According to HSE06-D3(BJ) on r²SCAN+rVV10 geometries, a 5-layer MoSe2 film with stacking AbA BcB CaC BcB AbA, lettered from the bottom (sites lettered from the bottom, anions in capitals) (remark: not checked against measurements) has an out-of-plane potential difference (top minus bottom, in vacuum) of 0.0 mV and an out-of-plane polarization P_2D (positive upward) of 0.000 pC/m.
At the RPBE//rev-vdW-DF2 level, the reaction Ir(C2H4)2(Cp)* → Ir(cyclo[CCHCHCHCH])(C2H4)2* + H* on Ir(211) precovered with 5.5 H per nm² (1.82 nm² cell) (remark: the barrier may be far too high, as the path may not begin at the reactant's lowest pose) shows an apparent activation barrier, referenced to the gas-phase reactant of 0.99 eV.
At the DFT-r2SCAN level, a Ga atom (bonded to 5 O; 3.59 Å from the defect) at an O vacancy (charge 0; the missing O was bonded to 3 Ga; nearest metals Ga at 1.4 Å, Ga at 1.7 Å, Ga at 2.1 Å, Ga at 3.1 Å and Ga at 3.6 Å) in amorphous In-Ga-O with In:Ga = 1:5 (remark: such values missed their lab check; a learned potential made the glass) shows a ⁷¹Ga quadrupolar coupling constant C_Q of 22.4 MHz and a ηQ of 0.07.
According to DFT-HSE06, O-site N near the a-HfO2/a-InGaZn4O7 interface (0.8 Å into the amorphous InGaZn4O7 from interface 2, at a site bonded to 1 Hf + 1 In + 2 Zn) (remark: one site in one model; a metastable level; the glass itself may hold the carrier; this method missed its lab check) has a vertical defect level above the valence band edge of amorphous InGaZn4O7, charge state 0 to -1 of 2.78 eV, a structural relaxation energy after vertical charging, q = 0 to q = -1 of 1.25 eV, a vertical defect level above the valence band edge of amorphous InGaZn4O7, charge state -1 to 0 of 0.48 eV, a structural relaxation energy after vertical charging, q = -1 to q = 0 of 1.04 eV and a mass-weighted displacement ΔQ between charge states 0 and -1 of 4.5 amu^½ Å.
According to PBEsol on r²SCAN geometries, a Pt-for-Al substitution in tetragonal Ru2Al3 in I4/mmm (the lowest of the inequivalent sites) (remark: not checked against measurements) has a defect formation energy of dissolved Pt, chemical potentials fixed by bulk Pt and bulk Al of 1.37 eV.
According to transition-state theory on r²SCAN-D4//PBE0-D3(BJ), the gas-phase reaction TaMe5 + HF → TaMe4F + CH4 (remark: not checked against measurements; the reactants first form a complex; the barrier from the reactants' complex may be much higher) has a log10 of the effective first-order rate constant in s⁻¹ for 100 Pa of coreactant at 200 °C of 4.1, a log10 of the effective first-order rate constant in s⁻¹ for 100 Pa of coreactant at 300 °C of 3.8 and a log10 of the effective first-order rate constant in s⁻¹ for 100 Pa of coreactant at 400 °C of 3.6.
According to HSE06 (partly with r²SCAN force constants) + T-matrix, an As-for-N substitution in beta-Si3N4 (6h N site, charge +2, As relaxed off the site, like an interstitial beside a vacancy) (remark: not checked against measurements; the defect's scattering is probably a little low; a charged defect's resonance can depend on the cell's size; this method makes the pure crystal's conductivity far too high) has a lowest phonon resonance frequency (sharp or broad resonance) in the scattering phase shifts of 3.1 THz.
According to DFT-HSE06, Ti on Hf's site next to interstitial O in monoclinic HfO2 in P21/c (charge +1, spin 1/2, about C1 symmetry, nucleus: Ti with 7 O at 1.88 to 2.28 Å, part of the defect, 2.96 Å from the atom with the most spin) has a Voronoi atomic spin population ρ of -0.006 electrons, a p-projected spin magnetization within the atom's PAW sphere of -0.001 electrons and an integrated d spin density inside the atomic PAW sphere of -0.006 electrons.
According to HSE06-D3(BJ)//r²SCAN+rVV10, the reaction TiCl4 → TiCl3* + Cl* (dissociative adsorption) on clean (110) surface of InAs (1.57 nm² cell) (remark: not checked against measurements) has an E_ads of the unreacted molecule (negative = bound) of -1.31 eV and an E_rxn (product vs. separated reactants) of -1.41 eV.
At the DFT-PBEsol level, perovskite SrZrO3 with 2 Na for Sr and 1 O vacancy in 8 formula units (lowest arrangement found, stress-free, space group Pm, pseudocubic axes a ≤ b ≤ c) (remark: not checked against measurements) shows an a-axis length of 4.058 Å, a lattice constant b of 4.076 Å, a lattice parameter c of 4.104 Å, a formula-unit volume of 67.89 Å^3, an average inter-octahedral bond angle at the shared anions of 155.1 ° and a maximum angular distortion of the unit cell from 90° of 0.6 °.
According to DFT-r2SCAN, MgZnO2, Pmc2₁ phase, with 12.5% of Zn replaced by Ce (2.6 × 10^21 cm^-3) (ordered alloy, periodic array of neutral dopants, at the undoped r2SCAN lattice, no spin-orbit coupling) (remark: the same calculation in HSE06 missed its lab check; the band is ill-defined, so it's taken as rigid; dopant states pin the Fermi level, so the carrier count is an estimate) has a Fermi level with the valence band maximum set to zero of 4.228 eV and an increase in the optical absorption threshold energy of 1.592 eV.
According to r²SCAN molecular dynamics, the recoil ejection of SiH from the surface of H-terminated 4H-SiC(0001) with one H bonded to every topmost Si (kick 25° from the outward normal at a random open azimuth to the group SiH as a whole, which has 3 Si-C bonds to the surface and whose Si lies 1.49 Å below the highest atom, 0.98 nm² cell at 0 K, one trajectory after a recoil of 14.91 eV) has a vertical displacement of SiH at 6.51 fs of 0.57 Å, a vertical displacement of SiH at 12.6 fs of 1.02 Å, a vertical displacement of SiH at 21.88 fs of 1.56 Å, a vertical displacement of SiH at 32.69 fs of 2.02 Å, a vertical displacement of SiH at 47.35 fs of 2.52 Å and a vertical displacement of SiH at 64.85 fs of 3.02 Å.
According to PBE0-D3(BJ)//ωB97X-D3(BJ), the gas-phase dissociative electron attachment e⁻ + Pd(OH)(Me-amd) → Pd(Me-amd)⁻ (rearranged) + OH (Me-amd: N,N'-dimethylacetamidinato) (remark: not checked against measurements) has a reaction threshold energy from thermochemistry at 0 K of 1.76 eV.
According to DFT-r2SCAN, a Zn atom (neighbours O at 1.84, 1.93, 1.94 and 2.10 Å; nearest metal Ga at 2.89 Å; 2.39 Å from the defect) at an O vacancy (charge +2; the missing O was bonded to 1 In, 1 Ga and 1 Zn; nearest metals In at 2.1 Å, Ga at 2.1 Å, Zn at 2.4 Å, In at 3.2 Å and Ga at 3.3 Å) in amorphous 3:1:1 indium-gallium-zinc oxide (remark: not checked against measurements; a learned potential made the glass; without the cell's charged background, about 0.2 eV higher per unit of positive charge; with the core hole its sign may differ) has an initial-state Zn 1s binding energy relative to the average for zinc in the defect-free film of 0.17 eV and an initial-state chemical shift of the Zn 1s XPS binding energy from the same atom's defect-free value of 0.53 eV.
At the DFT-r2SCAN level, a Ba-for-Mg substitution in orthorhombic ordered Mg0.5Zn0.5O in Pmc2_1 (an ordered alloy) shows a QTAIM charge of the Ba atom with the defect in the 0 charge state of 1.47 e.
At the harmonic transition-state theory on RPBE//rev-vdW-DF2 level, the dissociation of SiH4* into SiH3* and H* on the Si-terminated Mo3Si(110) surface precovered with 17.7 Si atoms/nm² (1.35 nm² cell) (remark: the saddle has no imaginary mode on a rigid slab; the search may have missed a lower arrangement of the layer) shows a log10 of the probability of reaction per surface impingement from the gas at 300 °C of -12.0.